With TASK on r²SCAN geometries, we obtain for Ge-substituted cubic BN (F-43m) ([Ge] = 1.3×10²¹ cm⁻³, 1.56% of N sites) (non-SOC calculation, ordered array of charge-neutral dopants, undoped r2SCAN cell parameters, dopant point group 3m) (remark: not checked against measurements; another form is close in energy, and other methods may prefer it) a calculated mean energy of the 2nd-lowest spin-minority impurity band within the band gap above the VB edge of 2.97 eV, a calculated lowest energy of the second-lowest minority-spin intragap impurity band above the VB edge of 2.70 eV, a calculated upper band edge of the second-lowest minority-spin defect band in the gap, relative to the valence band top of 3.21 eV, a fractional occupancy of the second-lowest impurity band in the band gap, minority spin of 0.0 %, a share of the second-lowest minority-spin impurity band in the gap residing on Ge of 37 % and a proportion of the second-lowest in-gap impurity band localised on the neighbours of Ge (minority spin) of 27 %.
With PBEsol (partly with r²SCAN force constants) + T-matrix and Boltzmann transport, we obtain for a substitutional Na atom (NaGe) in Ge (1×10²⁰ cm⁻³ defects in the -3 charge state, Na displaced on relaxation into an interstitial–vacancy-like pair, without phonon–carrier scattering) (remark: the same calculation in r2SCAN missed its lab check on dopants that give free carriers; from a small supercell, whose images affect the defect strongly; the host's gap nearly or wholly closes in this functional; rough, as an atom is too loosely held to be harmonic; sensitive to a small gap between the defect's levels) an avg. phonon-defect scattering rate (ΔM only, f = 0.5 THz) of 0.0064 ns⁻¹, an avg. phonon-defect scattering rate (ΔM only, f = 1 THz) of 0.11 ns⁻¹, an avg. phonon-defect scattering rate (ΔM only, f = 1.5 THz) of 0.76 ns⁻¹, an avg. phonon-defect scattering rate (ΔM only, f = 2 THz) of 4.7 ns⁻¹, an avg. phonon-defect scattering rate (ΔM only, f = 3 THz) of 23 ns⁻¹ and an avg. phonon-defect scattering rate (ΔM only, f = 4 THz) of 5.2 ns⁻¹.
Calculations on a single Ti adatom on a free-standing WSe<sub>2</sub> (2H) monolayer at 2% biaxial compression with rev-vdW-DF2 (remark: the same atoms are lower as another defect; not checked against measurements) yield a binding energy of the free neutral atom to the sheet (positive if bound) of 1.77 eV.
With LAK with a full core hole on r²SCAN geometries, we obtain for an O atom (neighbours Ga at 1.92 Å (which has 5 O), Zn at 1.95 Å (4 O), Zn at 2.02 Å (4 O), Zn at 2.15 Å (5 O)) in amorphous Ga-Zn mixed oxide with a molar Ga-to-Zn ratio of 1:5 (pristine structure from quench run 1, 1 eV line broadening, absolute energy scale set by the measured peak of ZnO) (remark: not checked against measurements; a learned potential made the glass) a peak absorption cross section at the oxygen K edge (1st peak out of 2) of 1.48 Mb and a maximum cross-section σ<sub>max</sub> of O K-edge absorption peak 2 of 2 of 0.49 Mb.
Calculations on the etch step (*C)2(*CF)CF + HF(g) → (*C)2CF2 + *CHF (HF breaking the C-C dimer bond) on diamond(100)(2×1) with a single F on every dimer atom (in-plane cell area of 1.01 nm²) with HSE06-D3(BJ)//r²SCAN+rVV10 with a ωB97M-V cluster correction (remark: r2SCAN+rVV10 missed its lab check on barriers) yield an E<sub>act</sub> (adsorbed reactants → TS) of 6.74 eV, an E(TS) − E(separated reactants) of 6.67 eV, a backward activation energy E<sub>a</sub>,b of 0.92 eV and an overall energy barrier (largest rise from any state to a later one) of 6.74 eV.
Calculations on CH<sub>4</sub> adsorbed on H-terminated 4H-SiC(000-1), with one H on each top C atom (coverage 1.02 × 10¹⁴ cm⁻², molecular state) with RPBE-D3//r²SCAN+rVV10 (remark: not checked against measurements) yield an adsorption energy (negative if bound) of -0.15 eV.
Calculations on a C atom (in CHO2; bonded to H and 2 O) of reacted HCOOH (split into CHO2 (on Y) and H (on O)) on fluorinated bixbyite Y2O3(111), with 3.1 bridging F per nm² (coverage 0.52 per nm²) with r²SCAN ΔSCF on r²SCAN+rVV10 geometries (remark: not checked against measurements; other products may be lower; less sure, as electrons probably drifted into a level that the hole pulls down) yield a C 1s binding energy shift vs. gaseous HCOOH (reference C bonded to H and 2 O) of -2.27 eV and a final-state component of the C 1s core-level shift (CLS) vs. C bonded to H and 2 O in gas-phase HCOOH of -2.06 eV.
With HSE06, we obtain for Ga on Al's site next to Zr on Al's site in alpha-Al2O3 (R-3c) (charge 0, spin 1/2, about C1 symmetry, nucleus: Ga with 6 O at 1.89 to 2.08 Å, part of the defect, 2.85 Å from the atom with the most spin) (remark: this charge is never the stable one; the isotropic part lacks core polarization) a smallest-magnitude principal value of the ⁶⁹Ga hyperfine tensor of -6.74 MHz, a middle principal value of A(⁶⁹Ga) by magnitude of -9.33 MHz and a ⁶⁹Ga principal hyperfine coupling constant (largest in magnitude) of -9.46 MHz.
With r²SCAN with a full core hole, we obtain for an O atom (of a hydroxyl; neighbours Ga at 1.87 Å (which has 4 O), Ga at 1.99 Å (5 O); H at 0.969 Å; 0.97 Å from the defect) at interstitial H (charge +1; as a hydroxyl; nearest metals Ga at 2.4 Å, Ga at 2.5 Å, Ga at 2.6 Å, Ga at 3.0 Å and Ga at 3.4 Å) in amorphous In-Ga mixed oxide with a molar In-to-Ga ratio of 1:5 (remark: such values missed their lab check; a learned potential made the glass) an O K-edge NEXAFS onset shift referenced to the same atom without the defect of 1.44 eV and an O K-edge XAS spectral centroid relative to that of the same atom in the absence of the defect of 0.65 eV.
With r²SCAN+rVV10, we obtain for the band of the bend of IrH bonded to 9 Ir and Si (mixed with the rock of SiH2 bonded to three Ir; symmetric Ir-Si stretch of SiH2 bonded to three Ir; 2 modes per cell) at the reacting site before the step SiH3* → SiH2* + H* (earlier: SiH4 dissociates at its bond to H) on pristine Ir(111) (simulation cell of 1.0 nm²) (remark: not checked against measurements; one H had left the Si atom beforehand, which the equation doesn't show) an out-of-plane IR intensity per cell of 2.0 km/mol.
Calculations on the W–H complex (W<sub>Hf</sub>–H<sub>i</sub>) in monoclinic HfO<sub>2</sub> (#14) (μ<sub>tot</sub>(q = -2) = 1 μB, μ<sub>tot</sub>(q = -3) = 0 μB) with r²SCAN (remark: such barriers missed their lab check, and real ones can be far lower) yield a classical electron-capture energy barrier from the crossing of the configuration-coordinate curves, initial charge -2 of 0.10 eV and a Marcus barrier height for electron trapping at the defect with charge -2 of 0.10 eV.
Calculations on the gas-phase protolysis Co(Me-amd)2 + N2H4 → Co(Me-amd)(NH2NH) + HMe-amd (HMe-amd: N,N'-dimethylacetamidine, Me-amd: N,N'-dimethylacetamidinate) with ωB97X-D3(BJ) yield a bond length r(Co–N) (reactant 1, reacting bond) of 2.03 Å, a MBO of the reacting Co–N bond in reactant 1 of 1.08, a Hirshfeld charge of Co in the first reactant of 0.37 e, a length of the reacting H–N bond in the second reactant of 1.02 Å and a second-reactant Mayer bond order for the H–N bond that undergoes reaction of 0.99.
Calculations on an O atom (neighbours Zn at 1.91 Å (which has 4 O), Zn at 1.97 Å (4 O), In at 2.20 Å (4 O), In at 2.33 Å (4 O); 2.63 Å from the defect) at an O vacancy with one H 2.5 Å away (charge -1; as H on metal; the missing O was bonded to 3 In and 1 Zn; the metals nearest to the vacant site are In at 1.6 Å, In at 1.8 Å, Zn at 2.7 Å, In at 2.7 Å and In at 3.3 Å) in amorphous multicomponent oxide with In, Ga and Zn cations in a mole ratio of 5:1:3 with LAK ΔSCF on r²SCAN geometries (remark: not checked against measurements; a learned potential made the glass; metals trap two of the electrons, and in HSE06 such forms are almost never as stable as charge +1; without the cell's charged background, about 0.2 eV higher per unit of positive charge) yield an O 1s BE shift vs. mean O BE of the defect-free film of -0.58 eV.
With r²SCAN with a full core hole, we obtain for an O atom (neighbours Ga at 1.84 Å (which has 4 O), Ga at 1.90 Å (5 O), In at 2.39 Å (5 O)) in amorphous multicomponent oxide with In, Ga and Zn cations in a mole ratio of 1:2:1 (pristine structure from quench run 6, 1 eV line broadening, absolute energy scale set by the measured peak of ZnO) (remark: not checked against measurements; a learned potential made the glass) a peak absorption cross section at the oxygen K edge (1st peak out of 2) of 1.08 Mb and a maximum cross-section σ<sub>max</sub> of O K-edge absorption peak 2 of 2 of 0.41 Mb.
Calculations on the reaction SiH2Cl2* → SiH2Cl* + Cl* on Si-terminated C54-TiSi2(111) precovered with 15.4 F per nm² (1.36 nm² cell) with optB88-vdW//rev-vdW-DF2 (remark: the same calculation in rev-vdW-DF2 missed its lab check on clean surfaces' barriers; the layer has a lower arrangement that the search missed; the surface itself rearranges; counts from the reactant's rearranged layer; may include a further rebuilding of the surface) yield a saddle-point energy with respect to the gaseous reactant of 1.16 eV.
Calculations on H on N's site in β-Si3N4 (P63/m) (2c (on the threefold axis) N site, charge -2, H relaxed off the site, like an interstitial beside a vacancy) with HSE06 (partly with r²SCAN force constants) + T-matrix (remark: not checked against measurements; the defect's scattering is probably a little low; a charged defect's resonance can depend on the cell's size; this method makes the pure crystal's conductivity far too high; rough, as an atom is too loosely held to be harmonic) yield a lowest-lying phonon scattering resonance frequency, phase-shift derived, sharp or broad of 6.9 THz.